DFT results

## Ta2N (space group P-31m), Br migration by the interstitial mechanism, in the fastest direction, within the (001) plane
RPBE + harmonic transition-state theory on rescaled r2SCAN geometries and vibrations results
remark: not checked against measurements; the lowest interstitial has a host atom off its site, which may take a high barrier to reach; in the undisturbed crystal it would dissolve less, bind to vacancies more strongly and perhaps move faster; the small cell strains the interstitial, raising its energy; the small cell strains the saddle, raising its energy; most of the impurity would be trapped at vacancies, so a measured diffusivity would be lower; reaching this path from the most stable site may cost more
log₁₀ D (D in m²/s) at 100 °C: -15.4
log₁₀ D (D in m²/s) at 400 °C: -11.9
log₁₀ D (D in m²/s) at 800 °C: -10.3
effective activation energy of diffusivity, −k$_B$ d(ln D)/d(1/T), at 400 °C: 0.58 eV
log10 D$_0$ (D$_0$ in m²/s, T = 400 °C): -7.6

## TiC (space group Fm-3m), S migration by the interstitial mechanism, at rest S takes a site of C and pushes that atom out
r2SCAN + harmonic transition-state theory results
remark: not checked against measurements; the lowest interstitial has a host atom off its site, which may take a high barrier to reach; in the undisturbed crystal it would dissolve less, bind to vacancies much more strongly and perhaps move faster; a lower path may have been missed; most of the impurity would be trapped at vacancies, so a measured diffusivity would be lower; reaching this path from the most stable site may cost more
log₁₀ D (D in m²/s) at 100 °C: -83.3
log₁₀ D (D in m²/s) at 400 °C: -49.5
log₁₀ D (D in m²/s) at 800 °C: -33.9
effective activation energy of diffusivity, −k$_B$ d(ln D)/d(1/T), at 400 °C: 5.61 eV
log10 D$_0$ (D$_0$ in m²/s, T = 400 °C): -7.5

## Pt (space group Fm-3m), Ar migration by the interstitial mechanism, at rest Ar takes a site of Pt and pushes that atom out
r2SCAN + harmonic transition-state theory results
remark: not checked against measurements; run without spin, though r2SCAN would give the crystal moments; the small cell strains the interstitial, raising its energy; the small cell strains the saddle, raising its energy; the barrier differs much at the rougher settings that chose the path; most of the impurity would be trapped at vacancies, so a measured diffusivity would be lower; reaching this path from the most stable site may cost more
log₁₀ D (D in m²/s) at 100 °C: -18.9
log₁₀ D (D in m²/s) at 400 °C: -13.8
log₁₀ D (D in m²/s) at 800 °C: -11.4
effective activation energy of diffusivity, −k$_B$ d(ln D)/d(1/T), at 400 °C: 0.85 eV
log10 D$_0$ (D$_0$ in m²/s, T = 400 °C): -7.5

## tetragonal dititanium nitride (Ti$_2$N) (space group P4$_2$/mnm), migration of the I interstitial, ∥ [001], fastest axis
PBEsol + harmonic transition-state theory on rescaled r2SCAN geometries and vibrations results
remark: not checked against measurements; the lowest interstitial has a host atom off its site, which may take a high barrier to reach; in the undisturbed crystal it would dissolve less, bind to vacancies more strongly and perhaps move faster; the small cell strains the interstitial, raising its energy; the small cell strains the saddle, raising its energy; one saddle of the network is mostly a move of host atoms, with an assumed prefactor; most of the impurity would be trapped at vacancies, so a measured diffusivity would be lower; reaching this path from the most stable site may cost more
log₁₀ D (D in m²/s) at 100 °C: -14.2
log₁₀ D (D in m²/s) at 400 °C: -11.3
log₁₀ D (D in m²/s) at 800 °C: -9.9
effective activation energy of diffusivity, −k$_B$ d(ln D)/d(1/T), at 400 °C: 0.48 eV
log10 D$_0$ (D$_0$ in m²/s, T = 400 °C): -7.7